Computed values

wurtzite CoO(0001) with 5.7 bridging OH per nm² (a model of cobalt's native oxide), reaction Ru(tmm)(CO)3 → Ru(tmm)(CO)2* + CO (Ru(tmm)(CO)3 = tricarbonyl(trimethylenemethane)ruthenium) at a full inhibitor layer of acetic acid (bound by AcOH + OH* → C2H3O2* + H2O; 5.7 per nm²), 1.40 nm² cell; optB88-vdW//r2SCAN+rVV10 (remark: not checked against measurements; from a constrained structure, not a true saddle; this method nearly closes the oxide's gap); ETS relative to the separated reactants: 4.72 eV; reaction barrier from the adsorbed state: 5.28 eV; shift of the transition-state energy by the inhibitor, inhibited less uninhibited surface, each at its best site: 4.09 eV
amorphous SiO2 with 4.1 OH per nm², reaction O-H* + MoO2Cl2 → O-MoO2Cl* + HCl at a full inhibitor layer of tris(dimethylamino)(methyl)silane (bound by SiMe(NMe2)3 + H* → SiC5H15N2* + C2H7N; 1.4 per nm²), less one molecule per cell,, 1.45 nm² cell; optB88-vdW//r2SCAN+rVV10 (remark: not checked against measurements; one patch of a glass that a learned potential made; the slab has a lower form); ETS relative to the separated reactants: -0.18 eV; reaction barrier from the adsorbed state: 0.72 eV; ΔE_rxn (separated reactants → adsorbed products): -0.77 eV; overall reaction energy, separated reactants to separated products: -0.16 eV
bare Ru(0001), reaction Hf(OiPr)4 → Hf(OiPr)3* + OiPr* (Hf(OiPr)4 = tetraisopropoxohafnium) at a full inhibitor layer of butanethiol (bound by BuSH → C4H9S* + ½ H2; 5.7 per nm²), 1.57 nm² cell; rev-vdW-DF2//r2SCAN+rVV10 (remark: not checked against measurements; a surface atom is drawn up, over an unknown barrier; from a constrained structure, not a true saddle; its electronic state is in doubt); ETS relative to the separated reactants: 7.80 eV; reaction barrier from the adsorbed state: 8.52 eV; shift of the transition-state energy by the inhibitor, inhibited less uninhibited surface, each at its best site: 9.98 eV
Si(111), with one H on each top Si atom, etch step (*Si)GeCl3 + Cl(g) → *Si• + GeCl4(g) (Cl• breaking the last Ge-Si back bond, from the Ge side), 1.15 nm² cell; HSE06-D3(BJ)//r2SCAN+rVV10 with a ωB97M-V cluster correction (remark: r2SCAN+rVV10 missed its lab check on barriers; semilocal DFT tends to lower or remove radicals' barriers; the saddle covers only a later part of the step; without the halogen atom's spin-orbit coupling); transition state energy with respect to the separated reactants: -0.32 eV
a-SiOC (9 at.% C, H-free, Si42C10O64 supercell), reaction Si-C + HF → Si-F + H-C of one molecule with one Si-C bond, at one 1.98 Å bond picked for a low product, with the attacked Si bonded to 3 O and 1 C, and the leaving C to 4 Si at angles of 108°, 108° and 120° to the bond; PBE0-D3(BJ) on r2SCAN+rVV10 geometries (remark: barely checked against measurements; the glass is a bond-switching model; probably about 0.2 eV too low, to judge by coupled cluster on molecules); TS energy (relative to the isolated molecule and bare glass): 1.57 eV; barrier to reaction from the molecule's energetically most favourable state beside the bond: 2.09 eV
amorphous HfO2 surface with an OH density of 6.7 nm⁻², reaction O-[C4H12NSi]* + Hf(MeCp)2Me2 → O-Hf(MeCp)2Me* + [C4H12NSi]Me (Hf(MeCp)2Me2 = dimethylbis(methylcyclopentadienyl)hafnium) at a full inhibitor layer of bis(dimethylamino)dimethylsilane (bound by SiMe2(NMe2)2 + H* → SiC4H12N* + C2H7N; 1.7 per nm²), less one molecule per cell,, 1.19 nm² cell; r2SCAN+rVV10 (remark: not checked against measurements; an unconfirmed saddle; one patch of a glass that a learned potential made; other bonds change too); ETS relative to the separated reactants: 1.60 eV; reaction barrier from the adsorbed state: 2.91 eV
amorphous Si3N4 surface with 4.3 NH2 nm⁻² and 4.3 NH nm⁻², reaction [C2H3O2]* + WCl5 → Cl* + [C2H3O2]WCl4 at a full inhibitor layer of acetic acid (bound by AcOH + NH2* → C2H3O2* + NH3; 4.3 per nm²), 1.16 nm² cell; HSE06-D3(BJ)//r2SCAN+rVV10 (remark: not checked against measurements; its edge-sharing tetrahedra may be unusually reactive; one patch of a glass that a learned potential made; the slab has a lower form); ETS relative to the separated reactants: 0.23 eV; reaction barrier from the adsorbed state: 1.27 eV; overall reaction energy, separated reactants to separated products: -0.06 eV
clean W(110) surface, reaction [C2H3O2]* + AlMe2(OiPr) → Me* + [C2H3O2]AlMe(OiPr)* (AlMe2(OiPr) = isopropoxodimethylaluminium) at a full inhibitor layer of acetic acid (bound by AcOH → C2H3O2* + ½ H2; 7.4 per nm²), less one molecule per cell,, 1.48 nm² cell; optB88-vdW//r2SCAN+rVV10 (remark: not checked against measurements); ETS relative to the separated reactants: 1.75 eV; reaction barrier from the adsorbed state: 2.32 eV; ΔE_rxn (separated reactants → adsorbed products): 1.06 eV
silicon-rich hydrogenated amorphous silicon nitride (SiN:H) with 13% H (modelled as Si52N56H16), reaction Si-N + H2O → Si-OH + H-N of one molecule with one Si-N bond, at one 1.73 Å bond picked as typical, with the attacked Si bonded to 1 H, 2 N and 1 Si, and the leaving N to 3 Si at angles of 108° and 127° to the bond; rev-vdW-DF2 on r2SCAN+rVV10 geometries (remark: barely checked against measurements; the glass is a bond-switching model; probably about 0.2 eV too low, to judge by coupled cluster on molecules; the attacked bond doesn't fully break); TS energy (relative to the isolated molecule and bare glass): 1.31 eV
TiN (100), bare, reaction Ru(EtCp)(dmpd) → Ru(dmpd)* + EtCp* (Ru(EtCp)(dmpd) = (2,4-dimethylpentadienyl)(ethylcyclopentadienyl)ruthenium) at a full inhibitor layer of butylphosphonic acid (bound by BuPO3H2 → PC4H10O3* + ½ H2; 5.6 per nm²), 1.78 nm² cell; optB88-vdW//r2SCAN+rVV10 (remark: not checked against measurements; a surface atom is drawn up, over an unknown barrier; from a constrained structure, not a true saddle; its electronic state is in doubt); ETS relative to the separated reactants: 10.54 eV; reaction barrier from the adsorbed state: 11.15 eV; shift of the transition-state energy by the inhibitor, inhibited less uninhibited surface, each at its best site: 10.35 eV
amorphous Ta2O5 with 4.7 OH per nm², reaction [C2H5O]* + Ru(tmm)(CO)3 → [C2H5O]Ru(tmm)(CO)2* + CO (Ru(tmm)(CO)3 = tricarbonyl(trimethylenemethane)ruthenium) at a full inhibitor layer of ethanol (bound by EtOH + OH* → C2H5O* + H2O; 4.7 per nm²), 1.27 nm² cell; optB88-vdW//r2SCAN+rVV10 (remark: not checked against measurements; from a constrained structure, not a true saddle; one patch of a glass that a learned potential made; the slab has a lower form; the true top may be higher); ETS relative to the separated reactants: 1.44 eV; reaction barrier from the adsorbed state: 2.11 eV
clean Mo(110) surface, reaction [C5H4N]* + Mo(cht)(CO)3 → [C5H4N]Mo(cht)(CO)2* + CO (Mo(cht)(CO)3 = tricarbonyl(cycloheptatriene)molybdenum) at a full inhibitor layer of pyridine (bound by pyridine → C5H4N* + ½ H2; 4.6 per nm²), 1.54 nm² cell; rev-vdW-DF2//r2SCAN+rVV10 (remark: not checked against measurements; a higher saddle may lie on the way; from a constrained structure, not a true saddle); ETS relative to the separated reactants: 3.96 eV; reaction barrier from the adsorbed state: 4.50 eV
model native oxide of W: a-WO3, 4.1 OH nm⁻², reaction O-[C3H9Si]* + HfCl4 → O-HfCl3* + [C3H9Si]Cl at a full inhibitor layer of (dimethylamino)trimethylsilane (bound by SiMe3(NMe2) + H* → SiC3H9* + C2H7N; 2.7 per nm²), 1.46 nm² cell; rev-vdW-DF2//r2SCAN+rVV10 (remark: not checked against measurements; from a constrained structure, not a true saddle; one patch of a glass that a learned potential made); ETS relative to the separated reactants: 1.89 eV; reaction barrier from the adsorbed state: 2.23 eV
clean Cu(111) surface, reaction MoCl5 → MoCl5* (between the inhibitors) at a full inhibitor layer of butanethiol (bound by BuSH → C4H9S* + ½ H2; 6.1 per nm²), less one molecule per cell,, 1.48 nm² cell; optB88-vdW//r2SCAN+rVV10 (remark: not checked against measurements; the top may be a constrained point on the way into the layer); ETS relative to the separated reactants: -1.14 eV
amorphous organosilicate dielectric (SiCOH) with a CH2 bridge fraction of 0.25 (model composition Si32C16O48H32), reaction Si-C + H2 → Si-H + H-C of one molecule with one Si-C bond, at one 1.86 Å bond picked for a low transition state, with the attacked Si bonded to 1 O and 3 C, and the leaving C to 2 H and 2 Si at angles of 99°, 107° and 132° to the bond; rev-vdW-DF2 on r2SCAN+rVV10 geometries (remark: barely checked against measurements; the glass is a bond-switching model; other bonds change too; probably about 0.2 eV too low, to judge by coupled cluster on molecules); TS energy (relative to the isolated molecule and bare glass): 2.68 eV; barrier to reaction from the molecule's energetically most favourable state beside the bond: 2.64 eV
hydroxylated monoclinic ZrO2 (-111) surface with a bridging OH density of 4.5 nm⁻², reaction O-H* + HfCl4 → O-HfCl3* + HCl at a full inhibitor layer of butanethiol (bound by BuSH + OH* → C4H9S* + H2O; 3.0 per nm²), less one molecule per cell,, 1.33 nm² cell; ωB97M-V//r2SCAN+rVV10 (remark: not checked against measurements; from a constrained structure, not a true saddle; the products lie above the transition state); ETS relative to the separated reactants: -2.06 eV; shift of the transition-state energy by the inhibitor, inhibited less uninhibited surface, each at its best site: 0.35 eV